With PBEsol+D3(BJ), we obtain for the (100) γ′-AlCu3 surface (6.4 Å thin film) an electronic density of states near the Fermi level (within about 0.2 eV) of 0.419 states/eV per atom. Calculations on the (110) Ru2GeSi surface (P4/mmm) (8.3 Å thin film) with rVV10 (remark: doubtful: it includes the strain energy of another functional's geometry) yield a specific surface energy of 1.48 J/m^2.